Simulation summary

Formula & System & Functional & Remark & Result \\
\hline
W-terminated WC-type WC(0001) / fcc Rh(111) junction & layers listed bottom to top, 13:16 commensurate supercell, up to 1.2% strain, close-packed directions misaligned by 14° between successive crystals & DFT-r2SCAN & this method missed its lab check; an idealized interface; it has moments that may be an artifact; a lower structure may exist & adhesion work W$_a$ of Rh on underlying WC 5.22 J m⁻² \\
bcc Mo(001) / Si-terminated C11b MoSi2(001) junction & layers bottom-up, max. strain 0.8%, close-packed directions parallel & DFT-r2SCAN & this method missed its lab check; an idealized interface; it has moments that may be an artifact & W$_a$ for MoSi$_2$ over Mo 5.33 J m⁻² \\
hcp Ru(0001) / L12 Al3Li(111) junction & layers bottom-up, 4:1 surface cells, max. strain 2.3%, close-packed directions parallel & RPBE & the same calculation in r2SCAN missed its lab check; an idealized interface & W$_a$ for Al$_3$Li over Ru 3.70 J m⁻² \\
coincidence interface of Si-terminated CoSi2(111) with N-terminated WC-type TaN(0001) & lattices matched 7:12 by surface cells, in-plane rotation 10.9°, TaN lattice strained to fit by -2.2% and -2.2% & r2SCAN+rVV10 & the same calculation in r2SCAN missed its lab check; an idealized interface; its electronic or magnetic state is unsure; a lower structure may exist; the clean interface may be only metastable; the parted face is only metastable & adhesion work 3.78 J m⁻²; work of separation for a clean split at the interface, with no atoms transferred between the faces 3.78 J m⁻² \\
hcp Ru(0001) / L12 Al3Zr(111) junction & layers listed bottom to top, 13:3 commensurate supercell, up to 1.3% strain, close-packed directions misaligned by 16° between successive crystals & DFT-PBEsol & the same calculation in r2SCAN missed its lab check; an idealized interface & W$_a$ for Al$_3$Zr over Ru 3.97 J m⁻² \\
N-terminated rock-salt TaN(111) / hcp Ru(0001) junction & layers listed bottom to top, 3:4 commensurate supercell, up to 0.2% strain, close-packed directions misaligned by 30° between successive crystals & DFT-PBEsol & the same calculation in r2SCAN missed its lab check; an idealized interface & adhesion work W$_a$ of Ru on underlying TaN 2.12 J m⁻² \\
rocksalt-TiC(001)/fcc-Ir(111) interface & layers listed bottom to top, 11:16 commensurate supercell, up to 1% strain, close-packed directions misaligned by 4° between successive crystals & DFT-PBEsol & the same calculation in r2SCAN missed its lab check; an idealized interface & adhesion work W$_a$ of Ir on underlying TiC 3.23 J m⁻² \\
fcc Au(111) / bcc W(110) junction & layers bottom-up, 14:15 surface cells, max. strain 1.3%, close-packed directions parallel & DFT-PBEsol & the same calculation in r2SCAN missed its lab check; an idealized interface & work of adhesion between lower gold and upper tungsten 3.52 J m⁻² \\
all-bcc Mo(110)/Ta(110)/Mo(110) junction with 7 atomic layers of Ta & layers bottom-up, max. strain 3.1%, close-packed directions parallel & RPBE & the same calculation in r2SCAN missed its lab check; an idealized interface & W$_{ad}$ (Ta/upper Mo) 5.24 J m⁻² \\
(0001) hcp Ru/(110) bcc Mo heterojunction & layers listed bottom to top, 15:14 commensurate supercell, up to 1.4% strain, close-packed directions misaligned by 11° between successive crystals & RPBE & the same calculation in r2SCAN missed its lab check; an idealized interface & work of adhesion between lower ruthenium and upper molybdenum 4.26 J m⁻² \\
Cu(001)/Ir(001) interface between fcc Cu and fcc Ir & listed from the bottom up, coherent, strained by up to 3.8%, close-packed rows parallel & DFT-r2SCAN & this method missed its lab check; an idealized interface & work of adhesion between lower copper and upper iridium 4.60 J m⁻² \\
Ru(0001)/RuSi(110) junction between hcp Ru and CsCl-type RuSi & layers bottom-up, 15:8 surface cells, max. strain 0.8%, close-packed directions parallel & DFT-r2SCAN & this method missed its lab check; an idealized interface & W$_a$ for RuSi over Ru 4.06 J m⁻² \\
(110) bcc W/(0001) C40 TaSi$_2$ stack & layers listed bottom to top, 11:4 commensurate supercell, up to 1.9% strain, close-packed directions misaligned by 11° between successive crystals & DFT-PBEsol & the same calculation in r2SCAN missed its lab check; an idealized interface & W$_a$ for TaSi$_2$ over W 4.86 J m⁻² \\
bcc Mo(001) / bcc W(001) junction & layers bottom-up, max. strain 0.3%, close-packed directions parallel & DFT-r2SCAN & this method missed its lab check; an idealized interface; it has moments that may be an artifact & work of adhesion between lower molybdenum and upper tungsten 7.59 J m⁻² \\
bcc Mo(110)/hcp Ti(0001) (4 ML)/bcc Mo(110) junction & layers bottom-up, 15:14:15 surface cells, max. strain 0.9%, close-packed directions parallel & DFT-r2SCAN & this method missed its lab check; an idealized interface & W$_{ad}$ (Ti/upper Mo) 4.77 J m⁻² \\
Al-terminated θ-CuAl2(110) / L12 Al3Sc(111) junction & layers bottom-up, 4:3 surface cells, max. strain 2.1%, close-packed directions parallel & RPBE & the same calculation in r2SCAN missed its lab check; an idealized interface & work of adhesion W$_{ad}$ of the CuAl$_2$ (lower)/Al$_3$Sc (upper) interface 1.52 J m⁻² \\